First-principles data

- AuRuTe₄(101) surface [P2/m, #10]: DFT-r2SCAN E_surf 0.5 J m-2
- CaGa₂Te₄(100) surface [I422, #97]: r²SCAN+rVV10 E_surf 0.3 J m-2
- Zr₂Pd(001) surface [I4/mcm, #140]: r²SCAN+rVV10 E_surf 2.0 J m-2
- InGaSnO₅(102̄) surface [P2/m, #10]: DFT-r2SCAN E_surf 1.0 J m-2
- TiV₂O₆(201) surface [Cm, #8]: r²SCAN+U (remark: may be polar) E_surf 0.7 J m-2
- La2Sc2O5 [Imma], (010) surface: DFT-r2SCAN E_surf 1.1 J m-2
- AlB15As8P8 [C2], (20-3) surface: DFT-r2SCAN E_surf 1.6 J m-2
- cubic perovskite strontium germanate(211) surface: DFT-r2SCAN E_surf 1.0 J m-2
- Heusler CuAuZn2 [Fm-3m], (211) surface: DFT-PBEsol E_surf 1.2 J m-2
- NbGe [Immm], (110) surface: DFT-r2SCAN E_surf 1.5 J m-2
- La₂PdCu₅(031) surface [Cmcm, #63]: DFT-r2SCAN (remark: perhaps lowered by a distortion) E_surf 1.1 J m-2
- LaAu2Al2 [P4/nmm], (100) surface: DFT-r2SCAN E_surf 1.3 J m-2
- Sc₅AsSe₄(010) surface [Immm, #71]: DFT-r2SCAN E_surf 0.5 J m-2
- AgSbTe(100) surface [C2/m, #12]: DFT-r2SCAN E_surf 0.1 J m-2
- ordered InAs₀.₂₅P₀.₇₅(124) surface [Amm2, #38]: DFT-r2SCAN E_surf 0.7 J m-2
- Mg₂HfIn₃(151) surface [Cmmm, #65]: DFT-r2SCAN E_surf 0.9 J m-2
- Sc₆NpO₁₂(0001) surface [R3̄, #148]: DFT-r2SCAN E_surf 0.9 J m-2
- V₂ReOs(211) surface [Fm3̄m, #225]: DFT-r2SCAN E_surf 3.4 J m-2
- NiIrGe2 [P21/m], (011) surface, no spin: DFT-r2SCAN E_surf 1.4 J m-2
- HfWTc₂(211) surface [Fm3̄m, #225]: DFT-r2SCAN E_surf 3.2 J m-2
- Ba₉Sc₂Si₆O₂₄(011̄2) surface [R3̄, #148]: DFT-r2SCAN (remark: perhaps lowered by a distortion) E_surf 1.1 J m-2
- ZrV₄₇N₂₄(110) surface [Cm, #8]: DFT-r2SCAN E_surf 3.0 J m-2
- MnFe2Ga3 [Cmmm], (010) surface: DFT-r2SCAN E_surf 1.4 J m-2
- hexagonal Rb₃Bi(213̄0) surface: r²SCAN+rVV10 E_surf 0.3 J m-2